Compound	Symmetry	Functional	Bulk modulus [GPa]
CaIn₃	Pm3̄m	r²SCAN	42
FeK₂Se₂	Ibam	r²SCAN	25
CoFeGaTi	F4̄3m	GGA-PBEsol	216
Ge5SnS5Te	P3m1	SevenNet-l3i5 (machine-learned potential)	13